Simulation summary

[DFT (r2SCAN)] BiTh2N2 (space group I4/mmm): CIE 1976 lightness = 53, CIELAB a* (+ red, − green) = -3, b* value = -15, CIELAB chroma C* = 16
[DFT (r2SCAN)] Au4Al (space group I4/m): CIE 1976 lightness = 87, CIELAB a* (+ red, − green) = 1, b* value = 11, CIELAB chroma C* = 11
[DFT (r2SCAN)] La2Al3 (space group Cmce): CIE 1976 lightness = 82, CIELAB a* (+ red, − green) = -3, b* value = 3, CIELAB chroma C* = 4
[DFT (r2SCAN)] TiV3B4 (space group Pmm2): CIE 1976 lightness = 75, CIELAB a* (+ red, − green) = 3, b* value = 0.00, CIELAB chroma C* = 3